First-principles data

Q: What does r2SCAN+U give for AgFe2F8 (C2/m)?
A: The largest local spin moment inside an integration sphere is 4.03 μB.